Computed values

Within AM05, Cd₂Hg₃Se₂TeS₂ (No. 6) (remark: doubtful: it includes the strain energy of another functional's geometry) is found to have a ΔE_mix vs. R3m Cd₂Hg₃Se₂Te₃ and R3m Cd₂Hg₃Se₂S₃ of 15.99 meV/atom.